Computed values

- Be2HgZnS4 [R3m]: PBEsol formation enthalpy -0.7 eV/atom
- monoclinic AlHgZnKS4 [C2]: PBEsol+D3(BJ) (remark: doubtful: it includes the strain energy of another functional's geometry) formation enthalpy -0.9 eV/atom
- trigonal MoTaS3Se [P3m1]: HSE06+D3(BJ) formation enthalpy -1.0 eV/atom
- Ge2CN4 [Aea2]: r2SCAN formation enthalpy 0.0 eV/atom
- monoclinic W3Si2Ge4 [C2]: r2SCAN formation enthalpy 0.1 eV/atom
- tetragonal Al2GaIn2P5 [I-4m2]: r2SCAN formation enthalpy -0.5 eV/atom
- monoclinic Ti6Zr3CN2 [C2/m]: HSE06 formation enthalpy -0.9 eV/atom
- TiMoSi [P-62m]: r2SCAN+rVV10 (remark: doubtful: it includes the strain energy of another functional's geometry) formation enthalpy -0.6 eV/atom
- cubic Co4AlNb [F-43m]: PBEsol formation enthalpy -0.3 eV/atom
- Sr2YScPt4Zn2 [C222]: PBEsol formation enthalpy -0.8 eV/atom
- tetragonal BeNaP [P4/nmm]: r2SCAN formation enthalpy -0.6 eV/atom
- BeZnTe2 [I-42d]: PBEsol formation enthalpy -0.4 eV/atom
- orthorhombic Cu4CdMgO6 [Pmm2]: rMS-RPBEl formation enthalpy -0.8 eV/atom
- orthorhombic Al3GaP3Sb [Amm2]: r2SCAN formation enthalpy -0.5 eV/atom
- rhombohedral ZrYSb2 [R-3m]: optB88-vdW formation enthalpy -0.9 eV/atom
- tetragonal PtRuCaSi2 [I-4m2]: HSE06 formation enthalpy -1.0 eV/atom
- SrPtZn2Ga [Imm2]: PBEsol formation enthalpy -0.5 eV/atom
- Sc2GaAl [Fm-3m]: r2SCAN formation enthalpy -0.6 eV/atom
- tetragonal Al3Rh2Ir [P4/mmm]: r2SCAN formation enthalpy -1.1 eV/atom
- orthorhombic AlPd2Mg2 [Immm]: r2SCAN-L (remark: doubtful: it includes the strain energy of another functional's geometry) formation enthalpy -0.6 eV/atom
- K3AuSe2 [R-3c]: MS2 (remark: doubtful: it includes the strain energy of another functional's geometry) formation enthalpy -1.0 eV/atom
- tetragonal NbZr4ScSi4 [P4/m]: PBEsol formation enthalpy -0.9 eV/atom
- ZrSc7As4 [I-42m]: HSE06 formation enthalpy -1.1 eV/atom
- trigonal MnScAgCl6 [P312]: LDA (remark: doubtful: it includes the strain energy of another functional's geometry) formation enthalpy -1.6 eV/atom